Simulation summary

crystal & space group & case & functional & remark & result \\
\hline
α-aluminum(III) oxide & - & H_i–O_i center, lowest-energy configuration for each charge state & DD-r²SCAN & not checked against measurements & trap level Et − Ev (1+/1-) 4.60 eV; pressure dependence of the (+1/-1) level above EV, d(ET − EV)/dP 5 meV/GPa; shift per unit pressure of the (+1/-1) trap depth measured from the conduction band edge, EC − ET 45 meV/GPa \\
β-trisilicon tetranitride & P6_3/m & Rh_Si center, lowest-energy configuration for each charge state & DD-r²SCAN & not checked against measurements & trap level Et − Ev (0/1-) 2.58 eV; pressure dependence of the (0/-1) level above EV, d(ET − EV)/dP 18 meV/GPa; shift per unit pressure of the (0/-1) trap depth measured from the conduction band edge, EC − ET -4 meV/GPa \\
cubic scandium sesquioxide & - & P_O center & G₀W₀@r²SCAN + r²SCAN relaxation energies & the host's gap may be too narrow; not converged with the cell's size; not checked against measurements & trap level Et − Ev (3+/1+) 2.93 eV; trap level Et − Ev (1+/1-) 3.83 eV \\
alpha-SnO & P4/nmm & Ag on Sn's site & r²SCAN+rVV10 with HSE06 band edges + a hydrogenic model with r²SCAN's band mass & an unsure finite-size correction; less sure for a partly filled d or f shell; this method missed its lab check & trap level Et − Ev (0/1-) 0.11 eV; trap depth Ec − Et (0/1-) 0.16 eV \\
an adatom of C on free-standing monolayer 1T-SnS2 & - & - & dielectric-dependent range-separated hybrid r²SCAN & the same atoms are lower as another defect; such values missed their lab check & trap level Et − Ev (2+/1+) 1.09 eV; trap depth Ec − Et (2+/1+) 2.49 eV; vacuum-aligned ε(+2/+1) -6.94 eV; trap level Et − Ev (1+/0) 2.02 eV; trap depth Ec − Et (1+/0) 1.56 eV; vacuum-aligned ε(+1/0) -6.00 eV \\
zinc-blende gallium monoarsenide & - & V_As–H_i center, lowest-energy configuration for each charge state & r2SCAN meta-GGA & - & trap level Et − Ev (2+/0) 0.33 eV; pressure dependence of the (+2/0) level above EV, d(ET − EV)/dP -68 meV/GPa; shift per unit pressure of the (+2/0) trap depth measured from the conduction band edge, EC − ET 179 meV/GPa \\
c-boron monophosphide & - & Ru_i center & HSE06 hybrid DFT & a lower state may be missing; less sure for a partly filled d or f shell; this method missed its lab check & trap level Et − Ev (1+/0) 0.66 eV; trap depth Ec − Et (1+/0) 1.30 eV; trap level Et − Ev (0/1-) 1.68 eV; trap depth Ec − Et (0/1-) 0.28 eV \\
wurtzite gallium mononitride & P6_3mc & Ce_Ga center & HSE06 hybrid DFT & less sure for a partly filled d or f shell; the host's gap may be too narrow; not checked against measurements & trap level Et − Ev (1+/0) 2.01 eV; trap depth Ec − Et (1+/0) 1.21 eV \\
GaAl7N8 & Cm & La on Ga's site, an ordered alloy & HSE06 hybrid DFT & less sure for a partly filled d or f shell; the host's gap may be too narrow & trap level Et − Ev (1+/0) 0.62 eV; trap depth Ec − Et (1+/0) 4.61 eV \\
c-elemental silicon & - & S_Si–Ni_i center, spin-polarized, total moment 0 μB at charge state +2 and 1 μB at charge state +1 & HISS & this method missed its lab check & trap level Et − Ev (2+/1+) 0.65 eV; trap depth Ec − Et (2+/1+) 0.77 eV \\
HfO2 & P42/nmc & N on O's site & HSE06 hybrid DFT & the host's gap may be too narrow; not checked against measurements & trap level Et − Ev (3+/1+) 2.09 eV; trap depth Ec − Et (3+/1+) 4.22 eV; trap level Et − Ev (1+/1-) 2.36 eV; trap depth Ec − Et (1+/1-) 3.96 eV \\
B-ditantalum pentoxide & C2/c & Pd_i center & r²SCAN with HSE06 band edges & a lower state may be missing; less sure for a partly filled d or f shell; an unsure finite-size correction; the host's gap is unsure & trap level Et − Ev (4+/3+) 1.89 eV; trap depth Ec − Et (4+/3+) 2.85 eV \\
substitutional Re on the Hf site in freestanding 1T-HfSe2 monolayer & - & - & r²SCAN+rVV10 + SOC & such values missed their lab check & trap level Et − Ev (0/1-) 0.69 eV; trap depth Ec − Et (0/1-) 0.09 eV; vacuum-aligned ε(0/-1) -5.02 eV; trap level Et − Ev (1-/2-) 1.08 eV; trap depth Ec − Et (1-/2-) -0.29 eV; vacuum-aligned ε(-1/-2) -4.64 eV \\
nitrogen substituting for oxygen in amorphous indium gallium oxide with In:Ga = 1:1 & - & parent site O, CN = 3: Ga (1.83 Å), In (2.11 Å), In (2.16 Å) & r2SCAN meta-GGA & a learned potential made the glass; not checked against measurements, and a related check on crystals missed; one site in one model & trap level Et − Ev (1+/1-) 0.82 eV \\
ferroelectric lithium metatantalate & R3c & Ni_i center & r²SCAN with HSE06 band edges & a lower state may be missing; less sure for a partly filled d or f shell; a charge may not be stable; the host's gap is unsure & trap level Et − Ev (4+/3+) 1.76 eV; trap depth Ec − Et (4+/3+) 3.67 eV; trap level Et − Ev (3+/2+) 1.81 eV; trap depth Ec − Et (3+/2+) 3.62 eV \\
Cr substitutional at the W site of freestanding single-layer 2H-WS2 & - & - & r²SCAN+rVV10 & such values missed their lab check & trap level Et − Ev (1+/0) -0.31 eV; trap depth Ec − Et (1+/0) 2.29 eV; vacuum-aligned ε(+1/0) -6.26 eV; trap level Et − Ev (0/1-) 1.77 eV; trap depth Ec − Et (0/1-) 0.20 eV; vacuum-aligned ε(0/-1) -4.18 eV \\
cubic SrTiO3 & Pm-3m & Co on Ti's site & HSE06 hybrid DFT & less sure for a partly filled d or f shell; a charge may not be stable; the carriers may be the host's own; the host's gap is unsure; this method missed its lab check & trap level Et − Ev (3+/2+) 0.44 eV; trap depth Ec − Et (3+/2+) 2.89 eV \\
substitutional Cl at the Se site in a freestanding 2H-WSe2 monolayer under a tensile biaxial strain of 2% & - & - & r²SCAN+rVV10 & depends on the cell's size; a carrier spreads over the cell; such values missed their lab check & trap level Et − Ev (1+/0) 1.03 eV; trap depth Ec − Et (1+/0) 0.42 eV; vacuum-aligned ε(+1/0) -4.41 eV \\
vacancy–substitutional complex V_Se–Cr_Mo in a freestanding 2H-MoSe2 sheet & - & - & HSE06 hybrid DFT & such values missed their lab check & trap level Et − Ev (1+/0) 0.11 eV; trap depth Ec − Et (1+/0) 1.86 eV; vacuum-aligned ε(+1/0) -5.61 eV; trap level Et − Ev (0/1-) 1.03 eV; trap depth Ec − Et (0/1-) 0.95 eV; vacuum-aligned ε(0/-1) -4.70 eV \\
tetragonal lead(II) titanate & P4mm & Mo_i center & HSE06 hybrid DFT & a lower state may be missing; less sure for a partly filled d or f shell; the host's gap is unsure; this method missed its lab check & trap level Et − Ev (5+/4+) 0.96 eV; trap depth Ec − Et (5+/4+) 2.18 eV; trap level Et − Ev (4+/2+) 1.72 eV; trap depth Ec − Et (4+/2+) 1.43 eV \\
Rh atom inserted into amorphous Si3N4 & - & averaged over the lowest-energy site in each cell & PBEsol on r²SCAN geometries & not checked against measurements; a learned potential made the glass; the guest binds to a flaw of the glass in some cells; inside a band & trap level Et − Ev (2+/1+) -0.04 eV \\
FeSi-type ruthenium monosilicide & P2_13 & Cu_i center & r²SCAN with HSE06 band edges & an unsure finite-size correction; a lower state may be missing; spin-orbit coupling matters here, and is left out; less sure for a partly filled d or f shell; this method missed its lab check & trap level Et − Ev (1+/0) 0.49 eV; trap depth Ec − Et (1+/0) 0.25 eV \\
C adatom on free-standing monolayer phosphorene & - & - & r²SCAN+rVV10 + SOC & the same atoms are lower as another defect; such values missed their lab check & trap level Et − Ev (1+/0) -0.27 eV; trap depth Ec − Et (1+/0) 1.31 eV; vacuum-aligned ε(+1/0) -5.47 eV; trap level Et − Ev (0/1-) 0.80 eV; trap depth Ec − Et (0/1-) 0.23 eV; vacuum-aligned ε(0/-1) -4.39 eV \\
an adatom of S on free-standing monolayer 1T-HfS2 & - & - & r²SCAN+rVV10 + SOC & such values missed their lab check & trap level Et − Ev (2+/0) -0.22 eV; trap depth Ec − Et (2+/0) 1.78 eV; vacuum-aligned ε(+2/0) -6.86 eV; trap level Et − Ev (0/2-) 1.70 eV; trap depth Ec − Et (0/2-) -0.14 eV; vacuum-aligned ε(0/-2) -4.94 eV \\
P_S–V_S complex with both defects in the same S plane of free-standing monolayer 2H-MoS2 & - & - & r²SCAN+rVV10 + SOC & such values missed their lab check & trap level Et − Ev (1+/0) -0.27 eV; trap depth Ec − Et (1+/0) 2.00 eV; vacuum-aligned ε(+1/0) -6.40 eV; trap level Et − Ev (0/1-) 0.63 eV; trap depth Ec − Et (0/1-) 1.10 eV; vacuum-aligned ε(0/-1) -5.49 eV \\
B-Nb2O5 & C2/c & interstitial Li & r²SCAN with HSE06 band edges + a polaron self-interaction correction & a lower state may be missing; the host's gap is unsure & trap level Et − Ev (1+/0) 3.89 eV; trap depth Ec − Et (1+/0) 0.17 eV \\
rhombohedral IGZO & R3m & Sb_Zn center & HSE06 hybrid DFT & the host's gap may be too narrow & trap level Et − Ev (3+/1+) 2.34 eV; trap depth Ec − Et (3+/1+) 0.70 eV \\
α-aluminium trifluoride & R-3c & Cr_Al center & DD-RSH-CAM & less sure for a partly filled d or f shell; the host's gap may be too wide; this method missed its lab check & trap level Et − Ev (1+/0) 3.94 eV; trap depth Ec − Et (1+/0) 11.58 eV; trap level Et − Ev (0/1-) 11.09 eV; trap depth Ec − Et (0/1-) 4.43 eV \\
free-standing ML β-ZrNCl containing one C_Cl point defect & - & - & r²SCAN+rVV10 & such values missed their lab check & trap level Et − Ev (2+/1+) 0.19 eV; trap depth Ec − Et (2+/1+) 2.00 eV; vacuum-aligned ε(+2/+1) -6.75 eV; trap level Et − Ev (1+/0) 1.48 eV; trap depth Ec − Et (1+/0) 0.71 eV; vacuum-aligned ε(+1/0) -5.46 eV \\
zinc-blende Ge0.5Si0.5 & - & Pd_Ge center & DD-RSH-CAM & less sure for a partly filled d or f shell & trap level Et − Ev (0/1-) 0.65 eV; trap depth Ec − Et (0/1-) 0.35 eV \\
sulfur ad-atom on a free-standing GaS sheet one layer thick & - & - & r²SCAN+rVV10 + SOC & such values missed their lab check & trap level Et − Ev (2+/1+) -0.73 eV; trap depth Ec − Et (2+/1+) 3.53 eV; vacuum-aligned ε(+2/+1) -7.22 eV \\
polar orthorhombic zirconium(IV) oxide & - & P_Zr center & r²SCAN with HSE06 band edges & the host's gap may be too narrow; this method missed its lab check & trap level Et − Ev (1+/1-) 3.36 eV; trap depth Ec − Et (1+/1-) 2.14 eV \\